Computed values

Crystal, System, Functional, Remark, Average polar shift of Hf in the a direction [Å], Average Hf polar off-centering along b [Å], Mean Hf polar displacement along the c axis [Å]
8-formula-unit perovskite SrHfO3 cell containing 1 Bi and 1 Na in place of Sr atoms, "lowest-energy configuration found, zero stress, space group P1, pseudocubic axes with a ≤ b ≤ c", DFT-PBEsol, not checked against measurements; functionals give different space groups; includes local shifts around the defects, 0.016, 0.018, 0.014